Computed values

Calculations on the gas-phase reaction AlH2F → AlF + H2 with r²SCAN-D4//PBE0-D3(BJ) (remark: not checked against measurements) yield an enthalpy change for the reaction at 298 K of 72.9 kJ/mol. With HSE06, we obtain for Sb_N in GaN (charge +2, spin 1, about C1 symmetry, nucleus: N with 4 Ga at 1.91 to 1.98 Å, 3.16 Å from the atom with the most spin) (remark: the ground state is unsure) an isotropic hyperfine parameter A_iso of ¹⁴N of 6.44 MHz, a ¹⁴N dipolar HFCC A_dip (A∥ = A_iso + 2A_dip) of 2.78 MHz, a ¹⁴N nuclear quadrupole coupling constant of 0.68 MHz, an asymmetry of the EFG tensor of 0.56, a local spin population from Voronoi analysis of 0.106 electrons and a local s-channel spin population (PAW-sphere projection) of 0.006 electrons. With PBEsol, we obtain for t-phase (P42/nmc) Hf0.5Zr0.5O2 with La and Ti dopants on 6.25% and 3.12% of the cation sites and compensating vacancies on 1.56% of the O sublattice (fully relaxed, single Zr15Hf14La2TiO63 SQS) (remark: the same calculation in r2SCAN+rVV10 missed its lab check) a relative energy with respect to the ferroelectric Pca2_1 phase of 2.9 meV per formula unit. With rev-vdW-DF2, we obtain for atomic Co adsorbed on Al/Co-terminated CoAl(110) (remark: the program warned about an electronic state) a shortest bond from adsorbate Co to surface Co of 2.21 Å and a nearest-neighbour Co_ads–Al_surf distance of 2.57 Å. With HSE06 on r²SCAN geometries, we obtain for an In atom (bonded to 6 O; 2.97 Å from the defect) at interstitial H (charge -1; as H on metal; nearest metals In at 1.8 Å, In at 2.0 Å, Ga at 2.8 Å, In at 3.0 Å and Ga at 3.1 Å) in amorphous InGaO_x (In/Ga = 3/1) (remark: such values missed their lab check, which had only other elements; a learned potential made the glass; usually not the lowest form at this charge) a ¹¹⁵In quadrupolar coupling constant C_Q of 213 MHz. Calculations on Ta_i in monoclinic HfO2 (P21/c) (spin magnetic moments of 0 and 1 μB in charge states +1 and 0, respectively) with HISS (remark: a lower electronic state was found; the carrier changes its orbital on the way; such barriers missed their lab check, and real ones can be far lower) yield an E_b (Marcus), electron capture, q = +1 of 0.00 eV. With HSE06, we obtain for orthorhombic NbRhSi (Pnma) (r2SCAN-relaxed structure, b < a < c) a ρλ along the a axis at constant λ of 65.1 ×10⁻¹⁶ Ω m², a product of bulk resistivity and electron mean free path for current along b, with constant mean free path of 44.4 ×10⁻¹⁶ Ω m², a c-axis ρ₀λ figure of merit in the constant-mean-free-path approximation of 58.1 ×10⁻¹⁶ Ω m² and a resistivity-mean free path product ρλ in the constant-λ approximation (from the orientationally averaged conductivity) of 54.5 ×10⁻¹⁶ Ω m². Calculations on the gas-phase reaction Ru(C2H5)Cp(CO)2 + Si(OH)(CH3)(OSiH3)2 → Ru(OSi(CH3)(OSiH3)2)Cp(CO)2 + C2H6 (second reactant: a molecular model of a silanol beside a methyl; surface modeled: a low-k organosilicate) with PW6B95-D3(BJ)//ωB97X-D3(BJ) (remark: not checked against measurements) yield a Δ‡H at 298 K (singlet PES, referenced to separated reactants) of 222.0 kJ/mol. With ωB97M-V//ωB97X-D3(BJ), we obtain for gaseous TaCl3(NEtMe) (name: trichloro(ethylmethylamido)tantalum) (remark: not checked against measurements; a ground state's spin is unsure; spin-contaminated) an adiabatic electron affinity (AEA) of 1.13 eV and an anion vertical electron detachment energy (VEDE) of 1.74 eV. With transition-state theory on optB88-vdW//r²SCAN+rVV10, we obtain for tetrakis(dimethylamido)zirconium adsorbed on a full inhibitor layer of bis(dimethylamino)dimethylsilane (bound by SiMe2(NMe2)2 → SiC4H12N* + C2H6N*; 1.1 per nm²) on clean TiN(100) surface (A = 1.78 nm², P = 10 Pa) (remark: not checked against measurements; with estimated vibrations) a log10 of the equilibrium fractional coverage by the intact molecule at 250 °C, ignoring reactions of -6.2. Calculations on an O atom (neighbours Ga at 1.92 Å (which has 5 O), Zn at 2.03 Å (5 O), In at 2.14 Å (6 O), In at 2.28 Å (6 O)) in amorphous InGaZnO_x (In/Ga/Zn molar ratio 2/2/1) (undefected host, quenched structure no. 1, broadening width 1 eV, energies corrected to reproduce the experimental peak in ZnO) with r²SCAN with a full core hole (remark: such values missed their lab check; a learned potential made the glass) yield an oxygen K-edge XAS onset (0.25 Mb cross-section threshold) of 531.28 eV, an intensity-weighted mean energy of the O K-edge absorption (528–548 eV) of 539.07 eV, a photon energy of the 1st of 3 absorption maxima at the oxygen K edge of 534.2 eV, an O K-edge absorption peak energy (2nd of 3 peaks) of 539.1 eV and an oxygen K-edge NEXAFS peak position (3rd peak out of 3) of 541.7 eV. With optB88-vdW//r²SCAN+rVV10, we obtain for the reaction O-H* + Ru(EtCp)2 → O-Ru(EtCp)* + EtCpH (Ru(EtCp)2 = bis(ethylcyclopentadienyl)ruthenium) at a full inhibitor layer of butanethiol (bound by BuSH + OH* → C4H9S* + H2O; 3.0 per nm²) on hydroxylated monoclinic ZrO2 (-111) surface with a bridging OH density of 4.5 nm⁻² (slab cell with a surface area of 1.33 nm²) (remark: not checked against measurements; other bonds change too) a reaction energy with the products still adsorbed, referenced to the separated reactants of 0.10 eV and an E(separated products) − E(separated reactants) of 1.14 eV. With r²SCAN + Landauer transport, we obtain for B-doped Σ5 (210)[001] symmetric tilt grain boundary in fcc Rh (interstitially segregated, 1.24 solute atoms per square nanometre) (remark: this method missed its lab check on pure metals' clean boundaries; may not be converged) a RA_doped − RA_clean of 0.012 fΩ m², a resistance-area product of 0.321 fΩ m², an electron reflection coefficient R (mean) of 43.0 % and a Landauer conductance per unit cross-sectional area of 1.341 ×10¹⁵ S/m². With r2SCAN, we obtain for the (P_Ge + V_Si) complex in zinc-blende Si0.5Ge0.5 (F-43m) (alloy with ordered site occupancies, energetically preferred defect structure taken separately for each charge) (remark: one charge would lose its carrier to a band; not checked against measurements) a (+1/0) defect level above the top of the valence band of -0.01 eV, a linear pressure coefficient of ε(+1/0) − E_VBM of -19 meV/GPa and a linear pressure coefficient of E_CBM − ε(+1/0) of 1 meV/GPa. With ωB97M-V//ωB97X-D3(BJ), we obtain for the gas-phase ligand exchange Nb((CH3)3CN)(N(CH3)2)3 + BH3 → NbH((CH3)3CN)(N(CH3)2)2 + BH2N(CH3)2 an Eckart tunneling coefficient of the highest-lying transition state at 100 °C of 1, an Eckart tunneling coefficient of the highest-lying transition state at 200 °C of 1, an Eckart tunneling coefficient of the highest-lying transition state at 300 °C of 1 and an Eckart tunneling coefficient of the highest-lying transition state at 400 °C of 1. Calculations on initially bare bixbyite In2O3(111), after adsorbing 0.6 HF per nm² (1.78 nm² cell) with r²SCAN+rVV10 (remark: from a provisional projection) yield a baseline mean ICOHP per surviving O–In back bond, prior to modification, surface O that goes on to bond 1 added H of -4.13 eV and an ICOHP_avg,after of retained O–In back bonds for surface O coordinated by 1 added H of -2.58 eV.